DFT results

| Compound | System | Functional | Remark | Result |
|---|---|---|---|---|
| reaction Ti(C6H6)* → Ti(cyclo[CCHCHCHCHCH])* + H* on N/Ti-terminated TiN(100) | - | optB88-vdW//rev-vdW-DF2 | the same calculation in rev-vdW-DF2 missed its lab check | activation barrier relative to the adsorbed reactant 1.62 eV |
| the reaction Rh(cyclo[CCHCHCHCH])(CO)2* → Rh(CO)2* + cyclo[CCHCHCHCH]* on Rh(111) | - | optB88-vdW//rev-vdW-DF2 | the same calculation in rev-vdW-DF2 missed its lab check; a ligand is bound by another atom than usual; the saddle has no imaginary mode on a rigid slab | activation barrier relative to the adsorbed reactant 0.72 eV |
| dissociation of adsorbed SiCl3 into SiCl2* and Cl* on Si-terminated CoSi2(111) | - | r2SCAN+rVV10//rev-vdW-DF2 | the same calculation in rev-vdW-DF2 missed its lab check | activation barrier relative to the adsorbed reactant 0.31 eV |
| reaction Ir(MeCp)(cod)* → Ir(cod)* + (MeCp)* on Ir(211) | cod: 1,5-cyclooctadiene | optB88-vdW//rev-vdW-DF2 | the same calculation in rev-vdW-DF2 missed its lab check | activation barrier relative to the adsorbed reactant 0.37 eV; E_TS relative to the gas-phase reactant -3.88 eV |
| HfCl4* → HfCl3* + Cl* on Hf/N-terminated HfN(100) | - | optB88-vdW//rev-vdW-DF2 | the same calculation in rev-vdW-DF2 missed its lab check; the program warned about an electronic state | activation barrier relative to the adsorbed reactant 1.18 eV; E_TS relative to the gas-phase reactant -3.35 eV |
| Al(N(CH3)2)2I* decomposition to Al(N(CH3)2)I* and N(CH3)2* on the Al-terminated (110) surface of Al3Ta | - | rev-vdW-DF2 | this method missed its lab check | activation barrier relative to the adsorbed reactant 0.95 eV; E_TS relative to the gas-phase reactant -2.26 eV |
| the reaction Ru(EtCp)(dmpd)* → Ru(CH3C(CH)CHC(CH2)CH3)(EtCp)* + H* on Ru(0001) precovered with 5.0 H per nm² | 1.59 nm² cell, dmpd: 2,4-dimethylpentadienyl | optB88-vdW//rev-vdW-DF2 | the same calculation in rev-vdW-DF2 missed its lab check on clean surfaces' barriers; the search may have missed a lower arrangement of the layer | activation barrier relative to the adsorbed reactant 0.62 eV; change in transition-state energy from the clean surface, with both energies relative to the gas 0.11 eV |
| dissociation of adsorbed SiI2CH2CHCH2 into adsorbed SiICH2CHCH2 and an adsorbed I atom on Si-terminated PtSi(011) (axes b < a < c) | - | rev-vdW-DF2 | this method missed its lab check | activation barrier relative to the adsorbed reactant 0.19 eV |